- AlInP2 (#115), Zr(Al) center: DFT-r2SCAN distance between Zr and its nearest neighbor P in the 0 charge state 2.54 Å, Zr off-site displacement, q = 0 0.01 Å, distance between Zr and its nearest neighbor P in the -1 charge state 2.56 Å, Zr off-site displacement, q = -1 0.02 Å